According to r2SCAN meta-GGA, YScNiRu (space group F-43m) has an interband imaginary permittivity ε″ at 3 eV of 13 and an interband imaginary permittivity ε″ at 5 eV of 9.3. According to r2SCAN meta-GGA, CCoRu₂Y (space group P4/mmm, no. 123) has an interband imaginary permittivity ε″ at 3 eV of 18 and an interband imaginary permittivity ε″ at 5 eV of 12. According to r2SCAN meta-GGA, Ba₂CuIr₃Sb₄ (space group P4̄m2, no. 115) has an interband imaginary permittivity ε″ at 3 eV of 6.6 and an interband imaginary permittivity ε″ at 5 eV of 8.3. At the r2SCAN meta-GGA level, BaCa₃Ni (space group Pm3̄m, no. 221) shows an interband imaginary permittivity ε″ at 0.5 eV of 30, an interband imaginary permittivity ε″ at 0.75 eV of 29, an interband imaginary permittivity ε″ at 1 eV of 21, an interband imaginary permittivity ε″ at 1.25 eV of 22, an interband imaginary permittivity ε″ at 1.5 eV of 17 and an interband imaginary permittivity ε″ at 2 eV of 9.3. At the r2SCAN meta-GGA level, BaCuGa₃ (space group Cmcm, no. 63) shows an interband imaginary permittivity ε″ at 0.5 eV of 52, an interband imaginary permittivity ε″ at 0.75 eV of 47, an interband imaginary permittivity ε″ at 1 eV of 33, an interband imaginary permittivity ε″ at 1.25 eV of 27, an interband imaginary permittivity ε″ at 1.5 eV of 23 and an interband imaginary permittivity ε″ at 2 eV of 14. At the r2SCAN meta-GGA level, Hf2Ru5SiB2 (space group P4/mbm) shows an interband imaginary permittivity ε″ at 3 eV of 20 and an interband imaginary permittivity ε″ at 5 eV of 13. At the r2SCAN meta-GGA level, Fe₂Si₂Tm (space group I4/mmm, no. 139) shows an interband imaginary permittivity ε″ at 0.5 eV of 39, an interband imaginary permittivity ε″ at 0.75 eV of 32, an interband imaginary permittivity ε″ at 1 eV of 26, an interband imaginary permittivity ε″ at 1.25 eV of 22, an interband imaginary permittivity ε″ at 1.5 eV of 20 and an interband imaginary permittivity ε″ at 2 eV of 15. At the r2SCAN meta-GGA level, FeRh₇ (space group Fm3̄m, no. 225) shows an interband imaginary permittivity ε″ at 0.5 eV of 187, an interband imaginary permittivity ε″ at 0.75 eV of 100, an interband imaginary permittivity ε″ at 1 eV of 81, an interband imaginary permittivity ε″ at 1.25 eV of 64, an interband imaginary permittivity ε″ at 1.5 eV of 47 and an interband imaginary permittivity ε″ at 2 eV of 31.